Computed values

With r²SCAN+rVV10, we obtain for the (110) surface of Sc2Zr2O7 [C2/m] (5.3 Å film) an ionization energy of 6.91 eV.
With PBEsol, we obtain for the (010) facet of RbSbF3Br [P-1, #2] (13.6 Å film) an ionization energy of 5.97 eV.
Calculations on the (101) facet of LaZnPO [P4/nmm, #129] (10.9 Å film) with PBEsol yield an ionization energy of 2.87 eV.
With r²SCAN, we obtain for the (100) facet of SrS3 [P-42_1m, #113] (6.7 Å film) an ionization energy of 5.61 eV.
With SCAN+rVV10, we obtain for a (100) film of KLiS (about 13 Å thick, with Cs for the outermost K) an ionization energy of 3.62 eV.
With HSE06, we obtain for the (100) surface of FrAuI2Cl [I4/mmm] (16.2 Å film) an ionization energy of 6.47 eV.
Calculations on a (100) film of TlHBr2 (about 7 Å thick (on the ordered crystal's own axes)) with HSE06 yield an ionization energy of 6.57 eV.
With PBEsol, we obtain for the (010) facet of BiAlTe3 [P2_1/m, #11] (12.4 Å film) an ionization energy of 5.14 eV.
Calculations on the (010) surface of MgCu2SiSSe3 [Cm] (4.0 Å film) with PBEsol+D3 yield an ionization energy of 5.46 eV.
Calculations on a (001) film of LiCaAs (about 8 Å thick) with LDA yield an ionization energy of 2.89 eV.
Calculations on the (110) surface of LuTaO4 [C2/m] (11.3 Å film) with PBEsol yield an ionization energy of 6.62 eV.
Calculations on the (001) facet of RhNbO4 [P2/c, #13] (12.8 Å film) with HISS yield an ionization energy of 7.60 eV.
Calculations on the (010) facet of Sr2ZnPBi [P2_1/m, #11] (8.9 Å film) with HISS+SOC yield an ionization energy of 4.23 eV.
With WC, we obtain for the (100) facet of ScSbTe [I4/mmm, #139] (4.1 Å film) an ionization energy of 4.84 eV.
Calculations on the (110) facet of Sr2ZnPAs [Cmc2_1, #36] (8.2 Å film) with r²SCAN yield an ionization energy of 3.05 eV.
Calculations on the (010) surface of Rb2AgCl7 [C2/m] (10.3 Å film) with PBEsol yield an ionization energy of 6.83 eV.
With HISS, we obtain for the (010) facet of CuCdAlTe3 [Cm, #8] (4.3 Å film) an ionization energy of 5.90 eV.
With WC, we obtain for the (001) surface of Pb5SSe4 [I4/m] (12.1 Å film) an ionization energy of 4.52 eV.
Calculations on the (11-20) surface of MgCd2STe2 [P3m1] (4.4 Å film) with LDA yield an ionization energy of 6.03 eV.
Calculations on the (0001) surface of Bi2Se3 [R-3c] (6.5 Å film) with r²SCAN yield an ionization energy of 5.05 eV.
With HSE06, we obtain for the (010) surface of ScSbTe3 [Pnma] (4.2 Å film) an ionization energy of 5.87 eV.
Calculations on the (11-20) facet of Lu2O2Se [P-3m1, #164] (7.4 Å film) with TM yield an ionization energy of 4.54 eV.
Calculations on the (001) facet of K2VBr6 [C2/m, #12] (11.8 Å film) with r²SCAN yield an ionization energy of 6.15 eV.
With LDA, we obtain for a sheet of YInI6 [C2, #5] (3 layers) an ionization energy of 6.55 eV.